DFT results

At the DFT (r2SCAN) level, tin(IV) sulfide (SnS2) [#227] shows a crystal density of 4.27 g/cm3 and a cohesive energy of 3.54 eV/atom. Experimentally, SnS2 (P-3m1) has a cohesive energy of 3.49 eV per atom (heats of formation). Experimentally, SnS2 (berndtite, P-3m1) has a density of 4.5 g/cm³ (synthetic).

According to r2SCAN+rVV10, Rh3KGe2Sb [#139] (spin polarization neglected) has a crystal density of 6.67 g/cm3, a cohesive energy of 4.59 eV/atom and a density of states at the Fermi energy of 0.394 per eV per atom.

According to DFT (r2SCAN), AlRe5HfLu2 [#15] has a crystal density of 15.59 g/cm3, a cohesive energy of 6.66 eV/atom and a density of states at the Fermi energy of 0.55 per eV per atom.

At the DFT (r2SCAN) level, FeCoBaNaO4 [#7] shows a crystal density of 4.65 g/cm3, an energy relative to the most stable decomposition products of 90 meV/atom and a cohesive energy of 4.84 eV/atom.

According to r2SCAN+rVV10, SnMgNa2Se4 [#13] has a crystal density of 4.54 g/cm3, an energy relative to the most stable decomposition products of -10 meV/atom and a cohesive energy of 3.38 eV/atom.

According to DFT (r2SCAN), BiAuCaBa [#129] has a crystal density of 7.73 g/cm3, an energy relative to the most stable decomposition products of 44 meV/atom and a cohesive energy of 3.43 eV/atom.

According to DFT (r2SCAN), NiMnAs [#160] has a crystal density of 7.27 g/cm3, an energy relative to the most stable decomposition products of 43 meV/atom, a cohesive energy of 3.96 eV/atom and a density of states at the Fermi energy of 0.33 per eV per atom.

According to DFT (r2SCAN), PtMgSi [#62] has a crystal density of 8.56 g/cm3, an energy relative to the most stable decomposition products of 2 meV/atom, a cohesive energy of 4.79 eV/atom and a density of states at the Fermi energy of 0.27 per eV per atom.